First-principles data

CsIn2Te4 (space group C2/m) by r2SCAN+rVV10 -> crystallographic density Dx 5.31 g cm⁻³, energy relative to the most stable decomposition products 52 meV atom⁻¹, E_coh per atom 2.92 eV/atom
RuCoSr2O6 (space group C2/m) by r2SCAN -> crystallographic density Dx 6.00 g cm⁻³, energy relative to the most stable decomposition products 12 meV atom⁻¹, E_coh per atom 5.24 eV/atom